DFT results

KAlC2O6 in R-3, #148 by r²SCAN shifted to the HSE06 gap => no(589 nm) 1.65, index of refraction for c-polarized light (589 nm) 1.48
scheelite-type europium orthovanadate by r²SCAN shifted to the HSE06 gap => no(589 nm) 2.31, index of refraction for c-polarized light (589 nm) 2.19
Be2CuSrF8 in C2/m, #12 by r²SCAN shifted to the HSE06 gap => refractive index at 589 nm for light polarized along b 1.38, refractive index (589 nm, 25° from c) 1.39, refractive index at 589 nm in a direction 31° from the a axis 1.40
C9H7ClF3NO4S in P-1, #2 by r²SCAN+rVV10 shifted to the HSE06 gap => refractive index at 589 nm in a direction 51° from the a axis 1.51, principal refractive index at 589 nm (40° from b) 1.82, refractive index (589 nm, 36° from c) 1.91
MnCdCsCl6 in C2, #5 by r²SCAN+U+rVV10 shifted to the HSE06 gap => refractive index (589 nm, 35° from c) 1.75, refractive index at 589 nm in a direction 39° from the a axis 1.97, refractive index at 589 nm for light polarized along b 2.03
AlBiS3 in Ama2, #40 by r²SCAN shifted to the HSE06 gap+SOC => na(589 nm) 3.17, refractive index at 589 nm for light polarized along b 3.02, index of refraction for c-polarized light (589 nm) 3.09
KTl2Ni2F7 in I4/mmm by r²SCAN+U shifted to the HSE06 gap => no(589 nm) 1.80, index of refraction for c-polarized light (589 nm) 1.78
KAlF4 (potassium tetrafluoroaluminate) in P4/mbm, #127 by r²SCAN shifted to the HSE06 gap => no(589 nm) 1.39, index of refraction for c-polarized light (589 nm) 1.38
Hg2O4N in P2_1/c, #14 by r²SCAN+rVV10 shifted to the HSE06 gap => refractive index (589 nm, 33° from c) 2.07, refractive index at 589 nm for light polarized along b 2.13, refractive index at 589 nm in a direction 22° from the a axis 2.51
PaAcBa2As4 in P2/m, #10 by r²SCAN shifted to the HSE06 gap+SOC => refractive index at 589 nm in a direction 39° from the a axis 3.16, refractive index at 589 nm for light polarized along b 3.22, refractive index (589 nm, 20° from c) 3.24
C4H16I4N2O2Pb in P2_1/c, #14 by r²SCAN shifted to the HSE06 gap+SOC => refractive index along a* (λ = 589 nm) 2.28, index of refraction for c-polarized light (589 nm) 2.47, refractive index at 589 nm for light polarized along b 2.49
In5CuTe8 in P-42m, #111 by r²SCAN+rVV10 shifted to the HSE06 gap => no(589 nm) 3.68, index of refraction for c-polarized light (589 nm) 3.97
NdKSiSe4 in P2_1, #4 by r²SCAN+rVV10 shifted to the HSE06 gap => refractive index approximately perpendicular to (001) at a wavelength of 589 nm 2.39, refractive index at 589 nm for light polarized along b 2.46, refractive index at 589 nm in a direction 6° from the a axis 2.52
CuHoCaS3 in Cmcm, #63 by r²SCAN shifted to the HSE06 gap => na(589 nm) 2.65, refractive index at 589 nm for light polarized along b 2.58, index of refraction for c-polarized light (589 nm) 2.63
TlLiNa2Cl6 in R3, #146 by r²SCAN+rVV10 shifted to the HSE06 gap => no(589 nm) 1.82, index of refraction for c-polarized light (589 nm) 1.78
InCaRbCl6 in P-31c, #163 by r²SCAN+rVV10 shifted to the HSE06 gap => no(589 nm) 1.67, index of refraction for c-polarized light (589 nm) 1.65
VBa3BS7 in Pnma, #62 by r²SCAN+rVV10 shifted to the HSE06 gap => na(589 nm) 2.46, refractive index at 589 nm for light polarized along b 2.62, index of refraction for c-polarized light (589 nm) 2.61
Na4SnO4 (sodium orthostannate) in Cmcm, #63 by r²SCAN shifted to the HSE06 gap => na(589 nm) 1.71, refractive index at 589 nm for light polarized along b 1.67, index of refraction for c-polarized light (589 nm) 1.69
FeBr3 in P1 by r²SCAN+U+rVV10 shifted to the HSE06 gap => na(589 nm) 2.07, refractive index (589 nm, 47° from c) 2.24, principal refractive index at 589 nm (34° from b) 2.37
TiRb3Br7 in Cm, #8 by r²SCAN+rVV10 shifted to the HSE06 gap => refractive index (589 nm, 6° from c) 2.02, refractive index at 589 nm for light polarized along b 2.13, refractive index (589 nm, nearly ⊥ bc plane) 2.14
CeSrNa2Cl8 in P2/m, #10 by r²SCAN+rVV10 shifted to the HSE06 gap => refractive index at 589 nm in a direction 40° from the a axis 1.82, refractive index (589 nm, 41° from c) 1.85, refractive index at 589 nm for light polarized along b 1.87
ordered Cd0.5Zn0.5Te in P3m1, #156 by r²SCAN shifted to the HSE06 gap+SOC => no(589 nm) 2.93, index of refraction for c-polarized light (589 nm) 3.02
RbCdAlF6 in Imma by r²SCAN shifted to the HSE06 gap => na(589 nm) 1.44, refractive index at 589 nm for light polarized along b 1.44, index of refraction for c-polarized light (589 nm) 1.43
CaZrAs2O8 in C2/m, #12 by r²SCAN shifted to the HSE06 gap => refractive index at 589 nm for light polarized along b 1.76, refractive index at 589 nm in a direction 13° from the a axis 1.79, refractive index (589 nm, 13° from c) 1.80